Computed values

| Compound | Symmetry | Case | Method | Remark | E_surf [J/m2] |
|---|---|---|---|---|---|
| zinc-blende CdSe | F-43m | (110) surface, 11.0 Å film | PBEsol | doubtful: it includes the strain energy of another functional's geometry | 0.3 |
| ordered W0.5Mo0.5Si2(100) | C2/m, #12 | 3.9 Å slab | PBE | - | 2.3 |
| ordered Sn0.5Si1.5Ge3Pb(10-10) | P31m, #157 | 18.7 Å slab | r2SCAN | - | 0.6 |
| W2MoSi6 | C222 | (001) surface, 19.8 Å film | PBE | doubtful: it includes the strain energy of another functional's geometry | 2.0 |
| Ti2NbN3(010) | Immm, #71 | 6.5 Å slab | PET-OMat-S (machine-learned potential) | - | 0.9 |
| D022 NbPd3(100) | I4/mmm, #139 | 3.9 Å slab | PET-MAD-S 1.6 (machine-learned potential) | - | 2.1 |
| Co2Cu3(001) | Immm, #71 | 6.3 Å slab | EAM (force field) | - | 2.3 |
| YPtGa3(100) | I-4m2, #119 | 4.1 Å slab | PBEsol | - | 1.3 |